Calculated properties

AgCuSnTe3 [P21/m], H_i^×, 24 atoms/cell; PBEsol; average DOS within approximately ±0.4 eV of the Fermi level: 0.413 states/eV per atom